formula & symmetry & case & method & remark & result \\
\hline
NiSi$_2$/Al$_{0.67}$Sc$_{0.33}$N/NiSi$_2$ stack in short circuit ((0001)-oriented wurtzite film, Si-terminated (111) electrodes) & - & 8 cation planes thick, ordered alloy with zigzag chains of the rarer cation, fluorite-type NiSi2 strained to fit the film, abrupt single-domain model, polarized from bottom to top, with one N vacancy in the outermost layer at the top interface, one per 83 Å², neutral cell, planes counted from the interface that the polarization points away from & r2SCAN+rVV10 & not checked against measurements & defect-induced Δ(E$_{band}$ − E$_F$) in cation plane 1 -0.09 eV; defect-induced Δ(E$_{band}$ − E$_F$) in cation plane 2 -0.13 eV; defect-induced Δ(E$_{band}$ − E$_F$) in cation plane 3 -0.20 eV; defect-induced Δ(E$_{band}$ − E$_F$) in cation plane 4 -0.26 eV; defect-induced Δ(E$_{band}$ − E$_F$) in cation plane 5 -0.34 eV; defect-induced Δ(E$_{band}$ − E$_F$) in cation plane 6 -0.38 eV \\
H at the Σ5 (210)[001] symmetric tilt grain boundary in fcc Al & - & 1.12 solutes per nm² of boundary & DFT (PBEsol) & the same calculation in r2SCAN missed its lab check & most negative segregation energy among the sites, from the most stable site in bulk Al (negative = attractive) -0.29 eV \\
uncovered (111) face of rhodium & - & band of the C-H stretch of CH bonded to two C and Co (5 modes per cell) at the reacting site after the step CoCp(CO)2 → Co(C5H5)(CO)* + CO*, A$_{cell}$ = 1.0 nm² & DFT (PBEsol) & not checked against measurements; the product may have lower forms & infrared intensity per cell for polarization perpendicular to the surface 0.2 km/mol \\
α-cristobalite SiO2(101) with 4.9 single silanols per nm² & - & band of the bend of OH bonded to Hf and Si (one mode per cell) at the reacting site after the step O-HfBr3* + H → O-HfBr2* + HBr (earlier: HfBr4 binds at O-H and loses Br as HBr), 1.6 nm² cell & r2SCAN+rVV10 & such values missed their lab check in r2SCAN+rVV10; the product may have lower forms & harmonic frequency ω 1112 cm^-1; harmonic vibrational frequency upon H-to-D isotopic substitution 849 cm^-1 \\
zero-bias MIM junction of FE HfO$_2$(001) (Pca2_1) with W(110) on both sides & - & 8 cation planes thick, bcc W strained to fit the film, abrupt single-domain model, polarization counted from cubic fluorite, with 1 O added for each outermost cation at its top interface, polarized away from the top interface & TASK on r2SCAN+rVV10 geometries & not checked against measurements & normal component of the electric field within the film (negative if directed against the polarisation) 0.7 MV/cm \\
AlI3 adsorbed on Al-terminated θ-CuAl2(001) precovered with 2.2 dmap per nm² & - & 1.83 nm² cell, dmap: 1-dimethylamino-2-propoxide & r2SCAN+rVV10//rev-vdW-DF2 & the same calculation in rev-vdW-DF2 missed its lab check on clean surfaces; the surface itself rearranges; an adsorbed state may be short-lived; the clean surface's cell may differ in width & E$_{ads}$ − E$_{ads}$(clean surface), positive if weaker -0.15 eV \\
bixbyite In$_2$O$_3$ & - & O$_{\mathrm{i}}$–Hf$_{\mathrm{In}}$, charge 0, spin 1/2, on the In site with 6 O at a mean 2.19 Å, about C1 symmetry, nucleus: In with 6 O at 2.10 to 2.23 Å, 2.1 Å from the atom with the most spin & PBEsol on HSE06 geometries & this charge is never the stable one & ¹¹⁵In nuclear quadrupole coupling constant 182 MHz; ∫(ρ↑ − ρ↓) dV over the atom's Voronoi cell -0.003 electrons \\
InGaZnO$_4$ & P2/m & V$_{\mathrm{In}}$–Al$_{\mathrm{Zn}}$, cation-ordered model, 6-fold O-coordinated In site, mean neighbour distance 2.19 Å, spin moment 2 μB at charge 0 and 1 μB at charge -1 & DD-r2SCAN & one charge is never the lowest (negative U); the same atoms are lower as another defect; the spin is unsure; such barriers missed their lab check, and real ones can be far lower & Marcus activation energy for electron capture by the defect in charge state 0 0.28 eV; nonradiative hole capture barrier in the Marcus approximation, charge state -1 before capture 0.00 eV \\
regular O site near the amorphous Al$_2$O$_3$/SnO(001) interface & - & 6.1 Å into the amorphous Al2O3 from interface 2, total charge +1, reaction: O-H → H on another O, sought towards the channel's middle & HISS + transition-state theory with a kT/h prefactor & one path at one site in one model; not checked against measurements & log10 of the ZPE-corrected forward rate constant in s⁻¹ at 125 °C 10.8; log10 of the ZPE-corrected forward rate constant in s⁻¹ at 400 °C 11.9; log10(k$_{reverse}$ [s⁻¹]) at 125 °C, incl. ZPE 0.9; log10(k$_{reverse}$ [s⁻¹]) at 400 °C, incl. ZPE 6.0 \\
cubic Y$_2$O$_3$ & Ia-3 & O$_{\mathrm{i}}$–Ge$_{\mathrm{Y}}$, charge +1, on the Y site with 6 O at 2.25 to 2.33 Å, atom: Ge with 5 O at 1.82 to 1.99 Å, part of the defect & DFT (r2SCAN) & - & ground-state partial charge on germanium from Bader analysis 2.41 e \\
gaseous RhCp(NCMe) & - & name: (acetonitrile)(cyclopentadienyl)rhodium & B2GP-PLYP-D3(BJ)//ωB97X-D3(BJ) & not checked against measurements & ionization energy without geometry relaxation 7.57 eV; IE_ad (rearranged cation structure) 6.19 eV; vertical electron affinity (VEA) 0.65 eV; vertical detachment energy (VDE) of the anion 1.31 eV \\
otherwise H-saturated Ge(001)(2×1) & - & reaction CH3* + H* → CH4(g) (recombinative desorption) at neighbouring atoms of two dimers in one row (Ge-CH3 and Sn-H), lateral cell area of 2.56 nm² & r2SCAN+rVV10 & - & zero-point correction to the activation barrier -0.09 eV; ΔZPE of reaction (to separated products) 0.04 eV \\